DFT (r2SCAN) predicts that crystalline Tc3Pt on amorphous HfO2 with 7 O/nm² between them (remark: a learned potential made the glass) has a vacuum work function of the separated metal slab of 6.162 eV and a rigid work of separation of 2.385 J/m².
r²SCAN+rVV10 gives C2/m Ga4GeO8(001) on R-3m CuFeO2(01-12) a work per unit area to separate the interface into two free surfaces of 1.71 J/m², a shortest interatomic distance across the interface of 1.92 Å and a dipole-induced potential shift at the interface of 1.08 eV.
r²SCAN+rVV10 predicts that Sb(0001) on top of Si-terminated W5Si3(110) has a reversible work per unit area to separate the interface into two free surfaces of 0.88 J/m², an effective work of adhesion min(W_sep, 2γ_metal) of 0.60 J/m², a Young contact angle θY of 0 degrees and an equilibrium interfacial distance d0 of 1.90 Å.
r²SCAN with HSE06 band edges gives largely disordered La3Mg/ZrO2 (remark: a learned potential made the glass; doubtful) a Schottky barrier height for holes of 4.409 eV.
r²SCAN+rVV10 gives I41/amd Mo2N(001) on P4/mcc TaTe4(100) a work per unit area to separate the interface into two free surfaces of 1.56 J/m², a shortest interatomic distance across the interface of 2.75 Å and a contact potential difference Φ(Mo2N) − Φ(TaTe4) of -1.22 eV.
r²SCAN with HSE06 band edges gives the WGe2/β-Ga2O3(001) metal-semiconductor junction (remark: this method failed its lab check) a Schottky barrier height for electrons of 0.76 eV and a Schottky barrier height for holes of 3.42 eV.
r²SCAN+rVV10 with HSE06 band edges predicts that the pyrochlore-type La2Zr2O7(110)/cubic Mg2Si(110) heterojunction has a valence band offset Ev(La2Zr2O7) − Ev(Mg2Si) of -3.60 eV and a conduction band offset Ec(La2Zr2O7) − Ec(Mg2Si) of 1.41 eV.
r²SCAN+rVV10 gives a film of orthorhombic Cu3Sn(100) on monoclinic Lu2WO6(101) (remark: this method failed a lab check: work of separation) a work per unit area to separate the interface into two free surfaces of 0.83 J/m².